Crystal & Case & Theory & Remark & Minimum bond distance r$_{min}$(Co–Si) [Å] & Maximum bond distance r$_{max}$(Co–Si) [Å] & Surface–adsorbate Co–S bond length [Å] \\
\hline
clean CoSi$_{2}$(111) surface with Si–Co–Si trilayer termination & surface Co atom (bonded to 7 Si, and to S of the adsorbate; 0.3 Å below the adsorbate-free surface's top heavy atom) beside intact adsorbed H2S, surface concentration Γ = 0.91 nm⁻² & r2SCAN+rVV10 & at best metastable, as a reacted form is lower & 2.30 & 2.51 & 2.24 \\